First-principles data

| Crystal | Symmetry | Theory | Result |
|---|---|---|---|
| BiCu3Se3 | R-3 | r2SCAN | n-type DOS effective mass 0.72 m_0; conduction-band effective DOS at room temperature 1.5e+19 cm⁻³; spacing of the two lowest CBs 0.22 eV; hole effective mass mh* 0.93 m_0; effective hole mass for density of states calculations 4.6 m_0; effective DOS Nv (T = 300 K) 2.5e+20 cm⁻³ |
| CeGdH2Br4 | P-6m2 | r2SCAN+rVV10 | n-type DOS effective mass 14 m_0; conduction-band effective DOS at room temperature 1.3e+21 cm⁻³; separation between the lowest conduction band and the next one of the same spin 0.09 eV; energy separation to the opposite-spin conduction band minimum 0.81 eV; hole effective mass mh* 23 m_0; effective hole mass for density of states calculations 10 m_0 |
| LiNd4AgO8 | Cmmm | r2SCAN | n-type DOS effective mass 3.2 m_0; conduction-band effective DOS at room temperature 1.4e+20 cm⁻³; spacing of the two lowest CBs 3.99 eV; hole effective mass mh* 2.2 m_0; effective hole mass for density of states calculations 5.7 m_0; effective DOS Nv (T = 300 K) 3.4e+20 cm⁻³ |
| PbNa4F6 | Cmcm, no. 63 | r2SCAN | n-type DOS effective mass 0.89 m_0; conduction-band effective DOS at room temperature 2.1e+19 cm⁻³; spacing of the two lowest CBs 0.23 eV; hole effective mass mh* 19 m_0; effective hole mass for density of states calculations 19 m_0; effective DOS Nv (T = 300 K) 2.1e+21 cm⁻³ |